Simulation summary

DFT (r2SCAN) run on rhombohedral C1 Si5 Sn4 (space group R3m), biaxially strained by +1% in the (11-20) plane, cell otherwise fixed finished: ⟨dNN⟩ = 2.420 Å, shortest Sn nearest-neighbour distance = 2.222 Å, longest Sn bond length in the first coordination shell = 2.632 Å
DFT (PBEsol) run on Sc4In3Te (space group Cmmm), on the lattice of Sc4Bi3Te finished: ⟨dNN⟩ = 2.906 Å, average In-site bond length (6 nearest neighbors) = 2.980 Å
DFT (r2SCAN) run on CsCl-type RhFe, lattice fixed to that of RhGa finished: ⟨dNN⟩ = 2.603 Å, average Fe-site bond length (8 nearest neighbors) = 2.603 Å
DFT (r2SCAN) run on NiAs-type ScTe (space group P63/mmc), -2.4% uniaxial strain along [11-20], other dimensions held finished: ⟨dNN⟩ = 2.926 Å, shortest Sc nearest-neighbour distance = 2.926 Å, longest Sc bond length in the first coordination shell = 2.938 Å
DFT (r2SCAN) run on rhombohedral LaAlO₃, +4.5% [0001]/[11-20] shear strain finished: ⟨dNN⟩ = 2.016 Å, shortest La nearest-neighbour distance = 2.508 Å, longest La bond length in the first coordination shell = 2.945 Å
DFT (r2SCAN) run on PbSi5 (space group Fmm2), -3% uniaxial strain along [100], other dimensions held finished: ⟨dNN⟩ = 2.379 Å, shortest Si nearest-neighbour distance = 2.322 Å, longest Si bond length in the first coordination shell = 2.593 Å
DFT (r2SCAN) run on tetragonal intermetallic Sr₂IrPt₃In₄ (space group P-4m2), lattice fixed to that of Sr₂IrPt₃Al₄ finished: ⟨dNN⟩ = 2.658 Å, average distance from the In site to the atoms in its nearest-neighbour shell = 2.547 Å
DFT (r2SCAN) run on tetragonal hafnium selenide (Hf₅Se₄) (space group I4/m), lattice fixed to that of Ti₅Se₄ finished: ⟨dNN⟩ = 2.650 Å, average distance from the Hf site to the atoms in its nearest-neighbour shell = 2.766 Å
DFT (r2SCAN) run on hexagonal ruthenium germanide (RuGe) (space group P6/mmm), lattice fixed to that of FeGe finished: ⟨dNN⟩ = 2.498 Å, average Ru-site bond length (10 nearest neighbors) = 2.500 Å
hybrid DFT (HSE06) run on Sr2ZrO2Se2 (space group I4/mmm), on the lattice of Sr2ZrO2S2 finished: ⟨dNN⟩ = 2.478 Å, average distance from the Se site to the atoms in its nearest-neighbour shell = 2.662 Å
hybrid DFT (HSE06) run on triclinic In1 Li2 S1 Sc1 Se3 (space group P1), lattice fixed to that of Li₂InAlSSe₃ finished: ⟨dNN⟩ = 2.432 Å, average Sc-site bond length (4 nearest neighbors) = 2.512 Å
HSE06+D3 run on monoclinic S1 Sb2 Te2 (space group P2/m), +2% [010] uniaxial strain, lateral dimensions fixed finished: ⟨dNN⟩ = 2.801 Å, shortest Sb nearest-neighbour distance = 2.605 Å, longest Sb bond length in the first coordination shell = 3.231 Å
hybrid DFT (HSE06) run on trigonal silver iridium sulfide (AgIrS₂) (space group P-3m1), lattice fixed to that of NaIrS₂ finished: ⟨dNN⟩ = 2.517 Å, average Ag-site bond length (8 nearest neighbors) = 2.949 Å
DFT (r2SCAN) run on CaIrSn2 (space group Cmcm), +1.5% shear strain between [010] and [001] finished: ⟨dNN⟩ = 2.811 Å, shortest Ir nearest-neighbour distance = 2.729 Å, longest Ir bond length in the first coordination shell = 3.229 Å
hybrid DFT (HSE06) run on trigonal Cs6 O1 Se2 (space group P-3m1), lattice fixed to that of Rb₆OSe₂ finished: ⟨dNN⟩ = 2.923 Å, average distance from the Cs site to the atoms in its nearest-neighbour shell = 2.751 Å
DFT (r2SCAN) run on PbAl2SnO6 (space group P4/mmm), on the lattice of BaAl2SnO6 finished: ⟨dNN⟩ = 2.010 Å, average Pb-site bond length (12 nearest neighbors) = 2.765 Å
hybrid DFT (HSE06) run on monoclinic scandium sodium vanadium oxide (ScNaV₂O₇) (space group C2), lattice fixed to that of ScAgV₂O₇ finished: ⟨dNN⟩ = 1.789 Å, average Na-site bond length (4 nearest neighbors) = 2.364 Å
DFT (r2SCAN) run on V8CrMo (space group C2/m), on the lattice of TaV8Mo finished: ⟨dNN⟩ = 2.590 Å, average Cr-site bond length (8 nearest neighbors) = 2.608 Å
DFT (PBEsol) run on tetragonal intermetallic AgTl₅ (space group P4/mmm), lattice fixed to that of AgIn₅ finished: ⟨dNN⟩ = 3.112 Å, average Tl-site bond length (12 nearest neighbors) = 3.258 Å
rev-vdW-DF2 run on TiMn2Te6 (space group C2/m), +1.5% shear strain between [010] and [001] finished: ⟨dNN⟩ = 2.661 Å, shortest Te nearest-neighbour distance = 2.648 Å, longest Te bond length in the first coordination shell = 2.768 Å
DFT (PBEsol) run on trigonal lead silicide (PbSi₂) (space group P3m1), lattice fixed to that of SnSi₂ finished: ⟨dNN⟩ = 2.426 Å, average Pb-site bond length (4 nearest neighbors) = 2.614 Å
DFT (PBEsol) run on monoclinic B1 Mn1 Pb1 (space group P2₁/m), AFM ↑↑↓↓ finished: ⟨dNN⟩ = 2.197 Å
DFT (r2SCAN) run on SrPbGeSe4 (space group Ama2), +2.4% shear strain between [100] and [010] finished: ⟨dNN⟩ = 2.547 Å, shortest Se nearest-neighbour distance = 2.364 Å, longest Se bond length in the first coordination shell = 2.377 Å
hybrid DFT (HSE06) run on tetragonal tin platinum sulfide (SnPtS₄) (space group P-4m2), +3% [001] uniaxial strain, lateral dimensions fixed finished: ⟨dNN⟩ = 2.443 Å, shortest Pt nearest-neighbour distance = 2.383 Å, longest Pt bond length in the first coordination shell = 2.393 Å
DFT (PBEsol) run on orthorhombic sodium manganese sulfide (Na₂MnS₂) (space group Ibam), lattice fixed to that of Na₂CoS₂ finished: ⟨dNN⟩ = 2.490 Å, average Mn-site bond length (4 nearest neighbors) = 2.345 Å
DFT (r2SCAN) run on rhombohedral copper bromide (CuBr₃) (space group R-3m), lattice fixed to that of AgBr₃ finished: ⟨dNN⟩ = 2.712 Å, average Cu-site bond length (6 nearest neighbors) = 2.795 Å
r2SCAN+rVV10 run on monoclinic Ge1 Mo1 Se3 Te1 (space group Pm), lattice fixed to that of SnMoSe₃Te finished: ⟨dNN⟩ = 2.570 Å, average Ge-site bond length (6 nearest neighbors) = 2.742 Å
HSE06+D3 run on trigonal zirconium tin platinum selenide (ZrSnPtSe₆) (space group P3m1), biaxially strained by +3% in the (0001) plane, cell otherwise fixed finished: ⟨dNN⟩ = 2.653 Å, shortest Se nearest-neighbour distance = 2.537 Å, longest Se bond length in the first coordination shell = 2.717 Å
DFT (r2SCAN) run on tetragonal vanadium molybdenum silicide (VMo₅Si₂) (space group P-4m2), lattice fixed to that of VMo₅Ge₂ finished: ⟨dNN⟩ = 2.511 Å, average Si-site bond length (12 nearest neighbors) = 2.742 Å
hybrid DFT (HSE06) run on orthorhombic barium cadmium arsenide (Ba₂CdAs₂) (space group Ibam), +3% [001]/[010] shear strain finished: ⟨dNN⟩ = 2.990 Å, shortest Cd nearest-neighbour distance = 2.748 Å, longest Cd bond length in the first coordination shell = 2.778 Å
DFT (r2SCAN) run on orthorhombic intermetallic Ta₂FeIr₃ (space group Cmmm), lattice fixed to that of V₂FeIr₃ finished: ⟨dNN⟩ = 2.585 Å, average Ta-site bond length (12 nearest neighbors) = 2.699 Å
hybrid DFT (HSE06) run on rhombohedral barium bismuth gallium oxide (BaBi₂Ga₂O₇) (space group R32), lattice fixed to that of BaBi₂Al₂O₇ finished: ⟨dNN⟩ = 1.935 Å, average Ga-site bond length (4 nearest neighbors) = 1.828 Å